Task: estimate the r²SCAN result for fcc strontium.
Answer: density 2.57 g/cm³, cohesive energy 1.79 eV/atom and states at Fermi level 1.54 per eV per atom
In experiments on Sr (Fm-3m), the density is 2600 kg/m³ (α, fcc, 293 K) and the cohesive energy is 164.4 kJ/mol (fcc, sublimation enthalpy at 298 K).

Q: What does r²SCAN give for Zn4O3S [No. 121] (remark: without LO-TO splitting)?
A: The highest zone-center phonon is 496 cm⁻¹.

Task: estimate the Boltzmann equation in the hybrid HSE06 result for Sr3MgGeN4 [Pnna].
Answer: share of the lattice thermal conductivity that is tunnelling between modes at 300 K by the Boltzmann equation in HSE06 10.24 %, ratio of the lattice thermal conductivity in HSE06 at 300 K in the best direction to that in the worst 1.31, lattice thermal conductivity in HSE06 at 300 K in the worst direction 3.02 W/(m K), mean width of the phonons, as a share of their frequency, in HSE06 at 300 K 1.9 % and mean lattice thermal conductivity at 300 K by the Boltzmann equation in HSE06 3.57 W/(m K)

Q: What does r2SCAN+U give for Na4CoO3 [No. 9]?
A: The calculated band gap is 1.93 eV.

Q: What does r²SCAN give for L12 Mg3In [Pm-3m]?
A: The spin polarisation of the current, negative for the minority spin is 0.00 %, the lowest plasma frequency of any direction is 7.79 eV, the highest plasma frequency of any direction is 7.79 eV, the resistivity times mean free path is 9.7 10⁻¹⁶ Ω m², the resistivity times mean free path, along the best axis is 9.7 10⁻¹⁶ Ω m² and the resistivity times mean free path, along the worst axis is 9.7 10⁻¹⁶ Ω m².

Q: What does self-consistent phonons (a learned potential corrected by r2SCAN, on DFT's structure as the potential relaxed it when warm) give for CaAl2P2 [No. 194]?
A: The vibrational free energy at 300 K by SCPH in a potential corrected to r2SCAN is 14.1 meV per atom, the volume at 300 K by SCPH in a potential corrected to r2SCAN is 21.55 Å³ per atom and the anharmonicity σ at 300 K by SCPH in a potential corrected to r2SCAN is 0.188.

Task: estimate the r2SCAN+rVV10 result for the (221) surface of In3AlCl6 [Cmc21].
Answer: surface energy 0.14 J/m²

Task: estimate the HSE06 result for LaGaTeO6 [No. 163].
Answer: calculated least direct gap 5.35 eV